{"compound": "H in a dilute Ir–Pd alloy (100 ppm Pd) subjected to −0.6 GPa at 480 °C", "method": "PBE with harmonic transition-state theory and trapping", "remark": "positive pressure is hydrostatic tension", "log10 of the apparent diffusivity in m²/s": -9.875}